Simulation summary

Task: estimate the DFT (PBE) result for tetragonal Pb2F2ClBr (P4mm) (-3% uniaxial strain along [100]).
Answer: volume 22.5 Å³ per atom